Relaxed structures from a DFT study of interstitial H near the interface of amorphous HfO2 on monolayer WS2

They can include metastable forms and reference structures, such as a clean host or a free molecule. Learned potentials proposed many of the starting structures, and made any amorphous part.

A periodic cell (H9Hf46O96S32W16, net moment 1 μB), relaxed in r2SCAN+rVV10:
199
Lattice="12.6808 0 0 0 10.9819 0 0 0 19.6542" pbc="T T T"
S 1.442 1.36 1.53
S 7.735 1.365 1.537
S 10.962 1.367 1.5
S 6.165 4.101 1.544
S 9.343 4.082 1.526
S 12.537 4.09 1.521
S 1.443 6.842 1.523
S 7.744 6.85 1.511
S 10.943 6.824 1.481
S 3.031 9.609 1.538
S 9.359 9.597 1.49
S 12.553 9.597 1.482
S 4.59 1.365 1.563
S 3.013 4.102 1.569
S 4.574 6.871 1.572
S 6.168 9.618 1.566
W 9.368 0.441 3.016
W 10.96 8.666 3.029
W 3 0.446 3.117
W 12.529 0.432 3.071
W 6.172 0.458 3.14
W 1.423 3.181 3.115
W 4.592 3.194 3.13
W 7.75 3.191 3.11
W 10.938 3.188 3.086
W 3.007 5.936 3.122
W 6.176 5.944 3.099
W 9.345 5.933 3.057
W 12.527 5.929 3.071
W 1.434 8.676 3.076
W 4.595 8.692 3.127
W 7.764 8.683 3.077
S 10.909 1.343 4.626
S 9.359 4.122 4.648
S 10.925 6.85 4.601
S 7.781 6.859 4.639
S 9.378 9.587 4.576
S 12.523 9.572 4.61
S 1.39 1.341 4.661
S 4.572 1.362 4.695
S 3.005 4.108 4.695
S 6.183 4.13 4.673
S 12.511 4.116 4.653
S 1.412 6.854 4.66
S 4.602 6.853 4.681
S 2.992 9.589 4.676
S 6.2 9.586 4.688
S 7.696 1.413 4.768
H 6.826 1.895 5.831
H 9.025 10.101 6.701
H 11.201 7.444 7.022
O 2.452 2.052 7.248
H 8.99 3.431 7.181
O 11.843 10.655 7.28
O 12.018 2.583 7.353
H 6.252 5.442 7.44
O 12.086 7.52 7.398
O 9.089 10.8 7.362
Hf 10.681 1.201 7.564
O 1.548 4.774 7.629
O 6.666 6.315 7.563
O 3.598 6.633 7.638
O 5.283 3.89 7.801
O 4.266 9.8 7.84
O 8.901 2.819 7.932
O 1.864 9.785 7.986
Hf 3.057 0.53 8.342
O 5.125 1.102 8.281
Hf 3.55 4.741 8.283
Hf 0.999 2.863 8.362
O 10.97 4.988 8.37
Hf 12.611 9.294 8.432
O 7.521 8.978 8.499
Hf 0.061 5.828 8.591
Hf 6.545 2.606 8.675
Hf 3.215 8.225 8.659
Hf 5.935 10.213 8.87
O 1.258 7.517 9.084
O 7.456 0.688 9.267
O 0.995 1.12 9.317
Hf 7.157 7.044 9.28
O 9.07 6.439 9.445
O 10.657 8.854 9.433
Hf 9.052 10.066 9.428
O 10.425 0.728 9.461
O 2.941 3.207 9.597
O 7.427 4.419 9.576
Hf 9.56 4.407 9.639
O 5.252 8.09 9.598
O 0.559 4.268 9.932
O 3.653 5.571 10.166
O 3.125 0.191 10.344
O 0.403 9.707 10.385
O 5.902 2.552 10.542
O 12.14 6.554 10.468
O 11.081 3.2 10.604
O 3.017 8.298 10.795
O 5.748 10.58 10.804
O 8.395 8.547 10.873
O 8.515 2.667 11.029
Hf 10.166 7.362 10.966
O 6.46 6.236 11.119
Hf 1.124 0.533 11.215
Hf 0.839 7.937 11.205
Hf 10.268 1.578 11.345
Hf 4.575 6.971 11.331
O 8.832 10.938 11.336
Hf 7.059 1.08 11.449
O 10.208 5.346 11.407
Hf 2.887 4.012 11.453
Hf 6.799 4.176 11.577
Hf 12.153 4.685 11.662
Hf 3.994 10.191 11.88
O 1.472 5.46 11.984
O 1.746 2.318 12.111
O 12.001 0.771 12.228
O 11.594 8.273 12.155
O 4.833 4.285 12.29
O 5.203 8.61 12.51
O 2.033 10.255 12.518
Hf 8.218 9.308 12.788
O 9.239 7.405 13.014
O 4.498 0.635 13.077
O 6.813 2.454 13.06
O 8.155 4.695 13.055
O 1.47 7.902 13.065
O 3.718 6.572 13.175
O 7.098 10.893 13.208
O 9.767 1.711 13.325
O 12.266 3.592 13.393
O 9.914 9.844 13.55
O 2.746 4.043 13.699
O 12.154 6.164 13.672
Hf 1.755 6.089 14.017
Hf 11.021 7.954 14.089
Hf 11.14 0.376 14.17
Hf 1.294 2.611 14.166
O 5.987 5.973 14.217
Hf 8.498 3.036 14.306
Hf 8.02 6.301 14.416
Hf 4.998 7.772 14.364
O 7.156 8.334 14.424
Hf 1.574 9.468 14.412
Hf 5.86 0.905 14.476
Hf 4.604 4.487 14.464
O 12.215 9.599 14.587
O 1.681 0.561 14.695
O 3.528 9.118 14.868
O 4.754 2.525 15.154
Hf 11.53 4.795 15.195
O 9.96 6.183 15.158
O 0.907 4.581 15.348
O 12.408 1.78 15.377
O 1.345 7.549 15.409
O 10.149 3.288 15.489
O 7.776 4.545 15.534
O 3.403 5.836 15.504
O 7.489 1.808 15.561
O 5.679 10.313 15.699
O 10.145 0.558 15.843
O 9.878 8.729 15.906
O 2.235 2.616 16.135
O 11.951 6.582 16.42
O 5.216 7.812 16.395
O 7.82 6.941 16.499
O 5.258 4.521 16.627
Hf 7.058 8.907 16.622
Hf 1.25 0.742 16.745
O 1.613 9.691 16.675
Hf 3.87 9.531 16.879
Hf 11.187 2.112 17.068
Hf 4.204 2.488 17.121
Hf 10.131 7.127 17.131
O 11.793 4.115 17.187
O 8.044 10.547 17.195
O 3.314 0.554 17.326
Hf 1.195 4.008 17.319
Hf 0.792 7.751 17.272
O 12.036 0.144 17.438
Hf 7.17 5.087 17.354
Hf 10.221 10.2 17.388
Hf 7.714 1.577 17.53
Hf 3.776 6.011 17.472
O 3.039 7.934 17.835
O 5.769 1.597 17.944
O 1.591 5.948 17.874
O 0.514 2.237 18.041
O 11.558 8.479 17.965
O 3.218 4.024 18.08
O 9.713 1.296 18.228
O 7.805 3.458 18.172
O 5.625 9.447 18.179
O 9.139 5.678 18.261
O 8.895 8.518 18.271
O 5.646 6.111 18.543
H 5.821 10.311 18.572
H 9.513 4.886 18.664
H 5.806 6.922 19.041
H 8.771 8.345 19.21

A periodic cell (H9Hf46O96S32W16, charge +1), relaxed in r2SCAN+rVV10:
199
Lattice="12.6808 0 0 0 10.9819 0 0 0 19.6542" pbc="T T T"
S 1.347 1.377 1.53
S 4.496 1.382 1.533
S 7.667 1.377 1.502
S 10.864 1.383 1.531
S 6.08 4.119 1.513
S 9.279 4.105 1.509
S 12.453 4.109 1.518
S 1.354 6.864 1.512
S 4.488 6.883 1.544
S 7.669 6.866 1.49
S 10.862 6.852 1.478
S 2.938 9.627 1.521
S 6.083 9.625 1.537
S 9.272 9.635 1.508
S 12.461 9.623 1.485
S 2.921 4.117 1.552
W 9.263 5.952 3.046
W 10.874 8.689 3.033
W 12.443 0.449 3.083
W 2.921 0.464 3.103
W 6.09 0.468 3.091
W 9.258 0.472 3.07
W 1.34 3.201 3.11
W 4.512 3.208 3.102
W 7.678 3.211 3.064
W 10.861 3.214 3.091
W 2.925 5.953 3.102
W 6.095 5.956 3.072
W 12.445 5.95 3.067
W 1.349 8.695 3.067
W 4.51 8.706 3.101
W 7.674 8.692 3.06
S 7.677 1.389 4.642
S 10.835 1.369 4.649
S 6.11 4.133 4.64
S 9.26 4.137 4.631
S 1.337 6.872 4.648
S 7.689 6.869 4.62
S 10.839 6.866 4.598
S 9.279 9.585 4.577
S 12.441 9.585 4.613
S 1.32 1.36 4.658
S 4.51 1.377 4.667
S 2.934 4.125 4.676
S 12.435 4.142 4.654
S 4.524 6.868 4.654
S 2.916 9.606 4.657
S 6.111 9.613 4.657
H 9.015 10.135 6.622
H 11.254 7.451 6.955
O 2.471 2.037 7.245
H 9.066 3.383 7.157
O 11.919 10.642 7.311
O 9.185 10.763 7.339
O 12.063 2.59 7.363
H 6.234 5.454 7.373
O 12.113 7.51 7.392
O 6.666 6.305 7.549
Hf 10.774 1.186 7.58
O 1.543 4.765 7.627
O 3.599 6.639 7.594
O 5.245 3.899 7.762
O 4.263 9.751 7.77
O 8.975 2.81 7.939
H 8.035 0.597 8.005
O 1.877 9.736 7.985
Hf 3.058 0.49 8.301
O 5.089 1.073 8.305
Hf 3.528 4.772 8.264
O 10.955 4.977 8.328
Hf 1.043 2.846 8.38
O 7.564 8.958 8.476
Hf 12.649 9.258 8.462
Hf 0.043 5.804 8.57
Hf 6.443 2.652 8.683
Hf 3.217 8.199 8.655
O 7.493 0.687 8.839
Hf 5.918 10.136 8.784
O 1.27 7.47 9.091
O 1.021 1.093 9.325
Hf 7.172 7.017 9.263
O 9.078 6.419 9.442
O 10.409 0.662 9.465
O 10.697 8.803 9.456
Hf 9.11 9.959 9.455
O 2.943 3.239 9.594
O 7.412 4.398 9.564
Hf 9.558 4.388 9.584
O 5.275 8.104 9.565
O 0.533 4.232 9.927
O 3.656 5.609 10.141
O 3.171 0.167 10.296
O 12.122 6.507 10.449
O 0.465 9.664 10.421
O 5.877 2.529 10.554
O 11.02 3.161 10.575
O 5.885 10.581 10.7
O 3.051 8.301 10.79
O 8.432 8.515 10.878
Hf 10.175 7.304 11.002
O 8.422 2.604 11.061
O 6.48 6.241 11.101
Hf 1.15 0.515 11.227
Hf 0.853 7.856 11.207
Hf 10.205 1.546 11.33
Hf 4.59 6.975 11.334
O 8.688 10.948 11.26
Hf 2.892 4.038 11.446
O 10.199 5.298 11.405
Hf 6.949 1.11 11.64
Hf 6.813 4.195 11.587
Hf 12.143 4.646 11.64
Hf 4.077 10.215 11.816
O 1.471 5.503 11.954
O 1.774 2.324 12.105
O 11.618 8.233 12.141
O 11.999 0.773 12.182
O 4.839 4.33 12.26
O 5.261 8.633 12.486
O 2.18 10.337 12.546
Hf 8.229 9.313 12.793
O 4.839 0.706 12.859
O 9.259 7.412 13.026
O 6.789 2.543 13.147
O 8.177 4.713 13.052
O 1.496 7.95 13.053
O 3.731 6.614 13.165
O 9.766 1.719 13.312
O 12.288 3.599 13.383
O 7.245 10.948 13.363
O 9.954 9.857 13.476
O 2.761 4.074 13.679
O 12.185 6.18 13.672
Hf 1.769 6.117 14.011
Hf 11.163 0.395 14.149
Hf 11.055 7.968 14.089
Hf 1.318 2.634 14.167
O 6.001 5.981 14.204
Hf 8.526 3.065 14.322
Hf 8.037 6.317 14.425
Hf 5.023 7.792 14.359
O 7.17 8.346 14.425
Hf 1.617 9.501 14.405
Hf 4.624 4.491 14.464
Hf 5.902 0.933 14.564
O 12.248 9.626 14.553
O 1.723 0.595 14.695
O 3.567 9.152 14.862
O 4.716 2.505 15.147
Hf 11.555 4.816 15.191
O 9.98 6.191 15.155
O 0.931 4.601 15.341
O 12.429 1.792 15.362
O 1.382 7.575 15.397
O 10.179 3.299 15.482
O 7.8 4.564 15.541
O 3.425 5.842 15.49
O 7.505 1.841 15.591
O 5.678 10.324 15.722
O 10.166 0.567 15.819
O 9.905 8.743 15.879
O 2.245 2.642 16.142
O 11.974 6.616 16.392
O 5.229 7.818 16.386
O 7.838 6.955 16.499
O 5.277 4.512 16.607
Hf 7.075 8.912 16.639
Hf 1.268 0.764 16.745
O 1.635 9.712 16.658
Hf 3.886 9.549 16.886
Hf 11.207 2.129 17.057
Hf 4.207 2.509 17.137
Hf 10.153 7.144 17.122
O 11.809 4.141 17.178
O 8.059 10.565 17.174
O 3.323 0.571 17.335
Hf 1.208 4.032 17.32
Hf 0.812 7.776 17.261
O 12.055 0.159 17.421
Hf 7.188 5.098 17.362
Hf 10.241 10.218 17.367
Hf 3.79 6.034 17.462
Hf 7.729 1.589 17.566
O 3.053 7.952 17.829
O 5.777 1.608 17.94
O 1.605 5.974 17.858
O 0.52 2.258 18.034
O 11.574 8.497 17.951
O 3.232 4.053 18.081
O 9.737 1.306 18.213
O 7.817 3.473 18.187
O 9.158 5.692 18.246
O 5.644 9.439 18.183
O 8.912 8.541 18.253
O 5.656 6.113 18.529
H 5.84 10.29 18.602
H 9.539 4.915 18.673
H 5.815 6.902 19.063
H 8.795 8.381 19.195

A periodic cell (H9Hf46O96S32W16, charge -1), relaxed in r2SCAN+rVV10:
199
Lattice="12.6808 0 0 0 10.9819 0 0 0 19.6542" pbc="T T T"
S 1.526 1.447 1.504
S 7.83 1.442 1.48
S 11.035 1.448 1.49
S 4.67 1.455 1.526
S 3.102 4.193 1.548
S 6.249 4.189 1.513
S 9.44 4.169 1.486
S 12.625 4.179 1.493
S 1.53 6.93 1.503
S 7.83 6.933 1.493
S 11.027 6.916 1.461
S 3.116 9.693 1.514
S 6.259 9.687 1.531
S 9.442 9.692 1.476
S 12.634 9.681 1.462
S 4.661 6.958 1.556
W 9.436 0.526 3.033
W 12.612 0.518 3.047
W 9.431 6.011 3.03
W 12.613 6.016 3.047
W 11.035 8.761 3.013
W 3.091 0.534 3.088
W 6.264 0.534 3.078
W 1.509 3.269 3.087
W 4.685 3.276 3.101
W 7.851 3.273 3.052
W 11.027 3.276 3.059
W 3.094 6.024 3.103
W 6.264 6.022 3.078
W 1.519 8.763 3.054
W 4.684 8.777 3.103
W 7.86 8.767 3.058
S 1.479 1.427 4.627
S 7.87 1.44 4.603
S 11.005 1.43 4.611
S 6.288 4.193 4.641
S 9.437 4.194 4.616
S 12.596 4.202 4.629
S 1.495 6.941 4.638
S 7.869 6.936 4.619
S 11.005 6.934 4.573
S 9.463 9.669 4.591
S 12.607 9.66 4.589
S 4.682 1.442 4.66
S 3.095 4.188 4.669
S 4.694 6.938 4.661
S 3.081 9.681 4.651
S 6.291 9.685 4.653
H 11.282 7.335 6.96
H 7.384 2.328 7.142
H 8.304 0.462 7.227
O 2.451 1.922 7.23
O 12.188 2.564 7.288
O 11.834 10.538 7.272
H 6.267 5.428 7.376
O 12.141 7.433 7.39
O 9.143 10.979 7.359
O 3.542 6.71 7.516
O 5.135 3.945 7.646
O 1.542 4.748 7.599
O 6.595 6.32 7.571
Hf 10.846 1.218 7.67
H 8.547 2.629 7.688
O 4.222 9.702 7.863
O 1.813 9.654 8.001
O 9.465 2.793 8.077
Hf 3.499 4.861 8.212
Hf 2.95 0.376 8.332
O 4.965 1.001 8.313
Hf 1.104 2.826 8.354
O 11.034 4.992 8.428
O 7.491 9.01 8.459
Hf 12.544 9.205 8.458
Hf 6.17 2.584 8.603
Hf 0.088 5.792 8.62
Hf 3.197 8.155 8.736
Hf 5.874 10.16 8.915
Hf 7.14 7.095 9.245
O 1.254 7.453 9.161
O 7.379 0.645 9.275
O 0.979 1.081 9.315
O 9 6.351 9.425
O 10.596 8.764 9.391
Hf 9.054 10.079 9.392
O 3.017 3.24 9.526
O 7.401 4.213 9.482
O 10.579 0.584 9.553
Hf 9.538 4.313 9.562
O 5.228 8.065 9.638
O 0.696 4.23 10.026
O 3.526 5.692 10.074
O 3.066 0.087 10.343
O 0.364 9.65 10.406
O 12.096 6.51 10.476
O 5.814 2.508 10.612
O 11.106 3.152 10.587
O 8.354 8.519 10.829
O 5.693 10.554 10.839
Hf 10.107 7.289 10.934
O 3.006 8.236 10.908
O 6.475 6.178 11.023
O 8.51 2.638 11.1
Hf 1.076 0.472 11.224
Hf 0.809 7.871 11.246
Hf 2.709 4.04 11.344
O 8.818 10.905 11.308
Hf 7.031 1.067 11.412
Hf 10.253 1.547 11.354
O 10.165 5.285 11.405
Hf 4.576 6.826 11.405
Hf 6.773 4.131 11.497
Hf 12.094 4.662 11.661
Hf 3.946 10.084 11.873
O 1.409 5.554 11.993
O 1.699 2.304 12.069
O 11.527 8.227 12.14
O 4.747 4.497 12.155
O 11.984 0.749 12.273
O 5.241 8.537 12.482
O 1.985 10.232 12.542
Hf 8.173 9.29 12.75
O 8.08 4.684 13.036
O 9.178 7.377 12.985
O 4.415 0.508 13.131
O 6.727 2.451 13.06
O 1.388 7.901 13.121
O 7.075 10.893 13.183
O 9.739 1.675 13.34
O 3.673 6.606 13.277
O 12.229 3.583 13.386
O 9.863 9.818 13.543
O 2.695 4.037 13.624
O 12.104 6.154 13.699
Hf 1.703 6.082 14.043
Hf 1.254 2.597 14.142
Hf 10.962 7.94 14.064
Hf 11.097 0.346 14.187
O 5.941 5.993 14.213
Hf 8.446 3.017 14.267
Hf 5.809 0.885 14.443
Hf 4.542 4.511 14.411
Hf 7.982 6.279 14.4
Hf 5.006 7.825 14.376
O 7.155 8.331 14.432
Hf 1.527 9.457 14.439
O 12.163 9.565 14.599
O 1.631 0.548 14.696
O 3.485 9.101 14.878
O 4.712 2.538 15.096
Hf 11.479 4.782 15.208
O 9.923 6.193 15.154
O 0.857 4.551 15.336
O 12.366 1.77 15.369
O 7.458 1.789 15.538
O 10.1 3.28 15.478
O 7.748 4.528 15.516
O 3.307 5.72 15.543
O 1.316 7.526 15.452
O 5.662 10.259 15.661
O 10.101 0.544 15.859
O 9.824 8.731 15.925
O 2.205 2.608 16.109
O 5.182 7.784 16.41
O 11.912 6.543 16.469
O 7.782 6.923 16.499
O 5.232 4.504 16.605
Hf 7.04 8.893 16.626
Hf 1.225 0.735 16.742
O 1.576 9.681 16.696
Hf 3.836 9.51 16.886
Hf 11.153 2.096 17.062
Hf 4.181 2.493 17.072
Hf 10.091 7.124 17.134
O 11.761 4.087 17.188
O 8.01 10.534 17.22
O 3.293 0.544 17.294
Hf 1.168 3.993 17.307
Hf 7.138 5.066 17.336
Hf 0.756 7.728 17.302
O 12.006 0.136 17.436
Hf 10.188 10.19 17.411
Hf 7.692 1.57 17.501
Hf 3.743 5.982 17.476
O 3.004 7.912 17.842
O 5.742 1.588 17.891
O 1.558 5.922 17.901
O 0.499 2.225 18.035
O 11.52 8.48 17.97
O 3.191 3.994 18.073
O 9.686 1.288 18.231
O 7.779 3.443 18.161
O 9.107 5.663 18.249
O 5.589 9.456 18.169
O 8.854 8.501 18.291
O 5.615 6.062 18.54
H 5.787 10.327 18.546
H 9.483 4.878 18.664
H 5.773 6.846 19.08
H 8.71 8.29 19.22

A periodic cell (H9Hf46O96S32W16, net moment 1 μB), relaxed in r2SCAN+rVV10:
199
Lattice="12.6808 0 0 0 10.9819 0 0 0 19.6542" pbc="T T T"
S 1.504 1.391 1.529
S 7.812 1.387 1.504
S 11.012 1.392 1.516
S 6.228 4.136 1.532
S 9.418 4.118 1.507
S 12.605 4.125 1.517
S 1.51 6.874 1.53
S 7.812 6.88 1.518
S 11.007 6.866 1.489
S 3.095 9.634 1.544
S 9.421 9.636 1.51
S 12.611 9.624 1.492
S 4.65 1.397 1.551
S 3.081 4.136 1.571
S 4.642 6.896 1.578
S 6.239 9.628 1.559
W 11.014 8.707 3.043
W 3.069 0.479 3.113
W 6.244 0.479 3.102
W 9.414 0.474 3.06
W 12.59 0.464 3.071
W 1.489 3.213 3.11
W 4.666 3.221 3.121
W 7.829 3.22 3.071
W 11.005 3.225 3.077
W 3.074 5.967 3.126
W 6.244 5.966 3.099
W 9.411 5.957 3.052
W 12.591 5.961 3.07
W 1.496 8.706 3.081
W 4.663 8.716 3.127
W 7.839 8.711 3.086
S 1.461 1.375 4.647
S 7.846 1.391 4.62
S 10.988 1.383 4.627
S 9.416 4.139 4.634
S 12.575 4.146 4.645
S 7.849 6.878 4.639
S 10.986 6.875 4.596
S 9.442 9.618 4.618
S 12.586 9.608 4.612
S 4.663 1.388 4.678
S 3.076 4.131 4.686
S 6.269 4.136 4.657
S 1.475 6.882 4.659
S 4.675 6.878 4.68
S 3.062 9.622 4.67
S 6.269 9.628 4.674
H 7.382 2.345 7.08
H 11.211 7.343 7.062
O 2.451 1.934 7.203
H 8.326 0.493 7.257
O 12.198 2.571 7.259
O 11.841 10.546 7.25
O 9.163 0.015 7.352
H 6.273 5.442 7.393
O 12.115 7.446 7.385
O 3.546 6.723 7.502
O 5.144 3.958 7.643
O 1.549 4.765 7.58
O 6.61 6.338 7.552
Hf 10.868 1.224 7.692
H 8.569 2.65 7.651
O 4.228 9.722 7.846
O 1.82 9.673 7.981
O 9.474 2.8 8.06
Hf 3.506 4.874 8.21
Hf 2.956 0.395 8.323
O 4.971 1.022 8.298
Hf 1.107 2.844 8.342
O 11.036 5.006 8.407
O 7.498 9.03 8.448
Hf 12.553 9.217 8.452
Hf 6.19 2.596 8.599
Hf 0.093 5.804 8.614
Hf 3.203 8.173 8.723
Hf 5.88 10.18 8.903
O 1.257 7.473 9.139
Hf 7.148 7.114 9.237
O 7.385 0.673 9.254
O 0.973 1.097 9.299
O 9.007 6.367 9.416
O 10.602 8.775 9.38
Hf 9.062 10.086 9.393
O 3.013 3.249 9.511
O 7.412 4.225 9.467
O 10.595 0.585 9.564
Hf 9.546 4.33 9.553
O 5.233 8.083 9.623
O 0.692 4.244 10.005
O 3.532 5.702 10.067
O 3.068 0.105 10.331
O 0.371 9.664 10.396
O 12.103 6.523 10.468
O 5.816 2.528 10.598
O 11.109 3.162 10.573
O 8.361 8.534 10.82
O 5.699 10.573 10.825
Hf 10.114 7.301 10.931
O 3.011 8.251 10.891
O 6.479 6.192 11.008
O 8.512 2.654 11.095
Hf 1.077 0.49 11.214
Hf 0.815 7.886 11.237
Hf 2.723 4.051 11.34
O 8.816 10.924 11.299
Hf 7.032 1.086 11.409
Hf 10.256 1.564 11.356
O 10.171 5.296 11.393
Hf 4.581 6.846 11.395
Hf 6.781 4.149 11.49
Hf 12.102 4.671 11.652
Hf 3.951 10.105 11.864
O 1.418 5.56 11.981
O 1.702 2.321 12.057
O 4.755 4.51 12.149
O 11.534 8.243 12.131
O 11.989 0.765 12.271
O 5.243 8.555 12.473
O 1.99 10.251 12.531
Hf 8.18 9.307 12.745
O 8.084 4.702 13.032
O 9.184 7.393 12.978
O 4.423 0.532 13.117
O 6.731 2.469 13.051
O 1.396 7.916 13.109
O 7.08 10.91 13.177
O 9.743 1.691 13.339
O 3.68 6.621 13.267
O 12.233 3.596 13.378
O 9.869 9.835 13.539
O 2.704 4.049 13.616
O 12.111 6.168 13.686
Hf 1.711 6.096 14.032
Hf 1.261 2.612 14.135
Hf 10.971 7.955 14.056
Hf 11.104 0.361 14.185
O 5.947 6.008 14.212
Hf 8.453 3.036 14.264
Hf 5.813 0.905 14.435
Hf 4.55 4.525 14.403
Hf 7.988 6.297 14.396
Hf 5.011 7.839 14.367
O 7.16 8.35 14.425
Hf 1.536 9.474 14.429
O 12.17 9.58 14.597
O 1.639 0.565 14.692
O 3.496 9.123 14.87
O 4.722 2.558 15.099
O 9.929 6.211 15.148
Hf 11.486 4.8 15.197
O 0.864 4.566 15.326
O 12.375 1.787 15.369
O 1.334 7.542 15.441
O 7.462 1.809 15.532
O 10.106 3.298 15.475
O 7.756 4.547 15.518
O 3.315 5.731 15.537
O 5.672 10.286 15.664
O 10.108 0.565 15.86
O 9.824 8.753 15.926
O 2.215 2.625 16.107
O 11.919 6.57 16.449
O 5.192 7.807 16.403
O 7.789 6.945 16.499
O 5.239 4.522 16.617
Hf 7.051 8.919 16.613
Hf 1.233 0.753 16.738
O 1.586 9.698 16.689
Hf 3.844 9.528 16.879
Hf 11.162 2.117 17.059
Hf 4.189 2.511 17.074
Hf 10.097 7.141 17.126
O 11.769 4.11 17.183
O 8.018 10.556 17.231
O 3.301 0.562 17.298
Hf 1.176 4.012 17.298
Hf 7.141 5.09 17.334
Hf 0.764 7.746 17.288
O 12.014 0.156 17.44
Hf 10.197 10.209 17.406
Hf 7.7 1.594 17.493
Hf 3.75 5.998 17.469
O 3.017 7.93 17.843
O 5.753 1.608 17.902
O 1.563 5.941 17.899
O 0.508 2.247 18.036
O 11.53 8.492 17.973
O 3.197 4.013 18.081
O 9.694 1.316 18.237
O 7.779 3.467 18.171
O 5.601 9.474 18.171
O 9.119 5.685 18.259
O 8.868 8.518 18.297
O 5.623 6.112 18.55
H 5.801 10.357 18.52
H 9.498 4.875 18.62
H 5.783 6.968 18.966
H 8.728 8.289 19.221
